First-principles data

r2SCAN meta-GGA run on amorphous SiO2 in contact with 4H-SiC (remark: a learned potential made the glass) finished: density of the dielectric = 2.31 g cm⁻³, ε_inf (insulator) = 2.18
r2SCAN meta-GGA run on amorphous Si0.8Ti0.2O2 on GaN (remark: a learned potential made the glass) finished: density of the dielectric = 2.36 g cm⁻³, ε_inf (insulator) = 2.44
r2SCAN meta-GGA run on amorphous GaLaO3 in contact with GaN (remark: a learned potential made the glass) finished: density of the dielectric = 5.61 g cm⁻³, ε_inf (insulator) = 3.74
r2SCAN meta-GGA run on amorphous Si0.7La0.3O1.35N0.34 in contact with 4H-SiC (remark: a learned potential made the glass) finished: density of the dielectric = 3.71 g cm⁻³, ε_inf (insulator) = 3.07